Calculated properties

Q: What does DFT (PBE) give for Ga4Al2As3NP2 in C2?
A: The mixing energy relative to Ga2AlAs2P and Ga2AlN2P in the I-4m2 structure is 53.81 meV/atom.